BrI2Na3 (110) surface in I4/mmm, 6.3 Å thick film
functional: HSE06 hybrid DFT
calculated VBM–CBM gap: 4.97 eV

Rh4NiZn intermetallic in C2/m
functional: DFT (PBEsol)
remark: without LO-TO splitting
highest optical phonon frequency at Γ: 251 cm-1